Q: What does r2SCAN+SOC give for Ba2Sr3CaTe6 (C2/m)?
A: The valence spin splitting is 0.00 meV, the valence spin splitting coefficient α is 0.00 eV Å, the conduction spin splitting is 0.00 meV and the conduction spin splitting coefficient α is 0.00 eV Å.

Task: estimate the DFT-r2SCAN result for the 237Np Mössbauer spectrum of Rb4PbNp3O12 (#229).
Answer: isomer shift against NpAl2 (Np) -57 mm/s

Q: What does DFT-r2SCAN give for Hf3InC2 (P63/mmc)?
A: The band centre from the Fermi level (filled shells, C 2p) is -3.43 eV.

Q: What does DFT-HSE06 give for CaFeZn2H8 (#147)?
A: The theoretical least direct gap is 3.77 eV and the theoretical band gap with spin-orbit coupling is 3.10 eV.

Task: estimate the DFT-r2SCAN result for NaSr3PdO6 (#167).
Answer: formation energy -2.13 eV/atom

Q: What does DFT-r2SCAN give for ScMn2Ge2 (#139)?
A: The volume is 16.6 Å³/atom.

Task: estimate the DFT-r2SCAN result for Sc4Pt2In (#194).
Answer: interband ε2 (3 eV) 9.3 and interband ε2 (5 eV) 12

Task: estimate the DFT-r2SCAN result for La2MoN3 (#71).
Answer: width of hyperbolic range 0.36 eV and mean interband ε2 from 800 to 2500 nm 6.6

Q: What does DFT-r2SCAN give for CaZr4N6 (#63)?
A: The volume is 13.0 Å³/atom.

Task: estimate the DFT-r2SCAN result for Zr2Ni9Ge (P4/mmm).
Answer: states at the Fermi level per eV per atom of its element (Zr 4d) 0.087, states at the Fermi level per eV per atom of its element (Ni 3d) 0.13, states at the Fermi level per eV per atom of its element (Ge 4s) 0.011 and states at the Fermi level per eV per atom of its element (Ge 4p) 0.28

Task: estimate the DFT-HSE06 result for calcium tetraborate (#31).
Answer: theoretical band gap 8.59 eV

Q: What does DFT-r2SCAN give for Nb2Rh3In2 (R-3m)?
A: The nearest neighbours (Nb–Rh) is 2.60 Å and the nearest neighbours (Rh–In) is 2.85 Å.

Q: What does r2SCAN+rVV10 give for Ag2Te2Se5 (#46)?
A: The electrons per atom (filled shells, Ag 4d) is 9.8, the band centre from the valence band top (filled shells, Ag 4d) is -3.27 eV, the electrons per atom (filled shells, Te 5s) is 1.9, the band centre from the valence band top (filled shells, Te 5s) is -12.03 eV, the electrons per atom (filled shells, Te 5p) is 3.3 and the electrons per atom (filled shells, Se 4p) is 4.5.

Q: What does r2SCAN+rVV10 give for C24H28LiN8PrS4 (#82)?
A: The volume is 10.9 Å³/atom.

Task: estimate the r2SCAN+rVV10 result for Rb2HoBiSe4 (#10).
Answer: mean electron effective mass 0.37 m_e

Task: estimate the DFT-r2SCAN result for Zr6NiRu5 (#71).
Answer: elastic constant (C44) 67.3 GPa, elastic constant (C55) 87.0 GPa and elastic constant (C66) 65.1 GPa

Task: estimate the DFT-r2SCAN result for La6Ga2N (#12).
Answer: plasma frequency 2.33 eV, rms Fermi velocity 3.26 ×10⁵ m/s, resistivity times mean free path 32.7 ×10⁻¹⁶ Ω m², lowest plasma frequency 2.14 eV, highest plasma frequency 2.57 eV and resistivity times mean free path along best axis 27.7 ×10⁻¹⁶ Ω m²

Task: estimate the DFT-r2SCAN result for Ca2AgFeO3Se (#129).
Answer: net magnetic moment 0.00 μB/atom

Task: estimate the r2SCAN+rVV10 result for Ag3Pd3Te8 (#166).
Answer: reflectance (450 nm) 50 %, reflectance (550 nm) 51 %, reflectance (633 nm) 51 % and reflectance (650 nm) 52 %

Task: estimate the r2SCAN+U result for W2(HPO4)3(PO4) (P1).
Answer: hole mass (at 13° from [110]) 4.9 m_e, hole mass (at 13° from [101]) 17 m_e and hole mass (at 13° from [1−1−1]) 34 m_e

Q: What does DFT-r2SCAN give for Sc2Ni3 (#71)?
A: The states at the Fermi level per eV per atom of its element (Sc 3d) is 0.95 and the states at the Fermi level per eV per atom of its element (Ni 3d) is 0.83.

Task: estimate the DFT-r2SCAN result for CsCr5S8 (#12).
Answer: electron mass (at 24° from [101]) 0.47 m_e, electron mass (along b) 5.9 m_e and electron mass (at 15° from [10−1]) 42 m_e

Q: What does DFT-HSE06 give for conichalcite calcium copper arsenate hydroxide?
A: The theoretical least direct gap is 4.00 eV.

Task: estimate the r2SCAN shifted to the HSE06 gap result for BiAlO3 (R3m).
Answer: refractive index at long wavelengths 2.27, electronic permittivity 5.14, refractive index at 589 nm 2.34, birefringence at long wavelengths 0.048, birefringence at 589 nm 0.065 and Abbe number 24